Formula & Symmetry & System & Theory & Remark & Result \\
\hline
BN & F-43m & Be on B's site next to Mg on B's site, in its lowest form at each charge & HSE06 & the pair may not be bound; not checked against measurements & double acceptor level (-1/-2) above E_v 1.85 eV; shift per unit pressure of the (-1/-2) defect level measured from the valence band edge, E_T − E_V 5 meV/GPa; pressure derivative of the (-1/-2) level depth below the conduction-band minimum -2 meV/GPa \\
formation of [As(C4H2O6)(OH)3]²⁻(aq) and H⁺(aq) from [As(C4H3O6)(OH)3]⁻(aq) & - & ligand, in any protonation state: L-tartrate & r2SCAN-D4/SMD//B3LYP-D4 with 12 explicit outer waters & the same calculation in ωB97M-V/SMD missed its lab check; the method's mean absolute error on like measurements is 2.6 log units & pKa value at 25 °C 2.0 \\